DFT results

MoP (P-6m2), free-standing 1.11 nm thick (0001) film, 7 atomic layers, both faces Mo-terminated, 300 K, current along [1-100]; PBEsol on rescaled r²SCAN geometries (remark: not checked against measurements); Sharvin conductance per unit width: 9.94 G₀/nm; Sharvin conductance per unit cross section G_Sh/A: 0.697 ×10¹⁵ S/m²; ballistic conductance per area normalized to the bulk value: 1.12; (σ/τ)/(σ/τ)_bulk at equal constant τ: 0.564
gas-phase dissociative electron attachment e⁻ + HfCp2(NH2)2 → HfCp2(NH2) + NH2⁻; r²SCAN-D4//ωB97X-D3(BJ) (remark: not checked against measurements); thermodynamic energy threshold E_thr at 0 K: 2.99 eV